Calculated properties

| Compound | Case | Theory | Remark | Result |
|---|---|---|---|---|
| an isolated pair of neutral Nb atoms | lowest electronic state found, relative to the separate atoms | scalar-relativistic CCSD(T) | not checked against measurements | V(r = 0.5 Å) 2469.5 eV; V(r = 0.6 Å) 1374.2 eV; V(r = 0.7 Å) 823.8 eV; V(r = 0.8 Å) 504.6 eV; V(r = 0.9 Å) 305.5 eV; V(r = 1 Å) 183.1 eV |
| isolated system of one neutral aluminum atom and one neutral tungsten atom | lowest electronic state found, relative to the separate atoms | scalar-relativistic LDA | not checked against measurements; lacks spin-orbit coupling, which matters here | V(r = 1.5 Å) 11.59 eV; V(r = 1.6 Å) 7.035 eV; V(r = 1.8 Å) 1.790 eV; V(r = 2 Å) -0.855 eV; V(r = 2.2 Å) -2.075 eV; V(r = 2.4 Å) -2.773 eV |